Al₂SnTe₄ in I422, No. 97, (100) surface
functional: r2SCAN+rVV10
surface energy per unit area: 0.22 J m-2

YSc₂Ge₆SbTe₁₂ in C2/m, No. 12, (011) surface
functional: r2SCAN+rVV10
surface energy per unit area: 0.48 J m-2

MnRhBi₃ in Cmmm, No. 65, (010) surface
functional: r2SCAN+rVV10
surface energy per unit area: 0.27 J m-2

PtRhO₄ in P2/m, No. 10, (101̄) surface
functional: r2SCAN
surface energy per unit area: 1.24 J m-2

TiMoC₂ in P6₃/mmc, No. 194, (101̄1) surface
functional: r2SCAN
surface energy per unit area: 3.00 J m-2

TiTa₃Si₂ in Cmmm, No. 65, (112) surface
functional: r2SCAN
surface energy per unit area: 2.66 J m-2

SiTeSe in Cc, No. 9, (010) surface
functional: r2SCAN+rVV10
surface energy per unit area: 0.58 J m-2

Ta₂FeRu₃Al₂ in P4̄m2, No. 115, (101) surface, treated as non-magnetic
functional: r2SCAN
remark: may be polar
surface energy per unit area: 3.52 J m-2

TaNbN2 in P63mc, (20-21) surface
functional: r2SCAN
surface energy per unit area: 2.68 J m-2

PbGe₇O₁₆ in P2, No. 3, (011) surface
functional: r2SCAN
surface energy per unit area: 0.81 J m-2

Sc₄NiPd₃ in Im3̄m, No. 229, (110) surface, treated as non-magnetic
functional: r2SCAN
surface energy per unit area: 1.31 J m-2

Mg₈Ga₁₁Sn₈As₂₇ in I4̄, No. 82, (100) surface
functional: r2SCAN
surface energy per unit area: 0.64 J m-2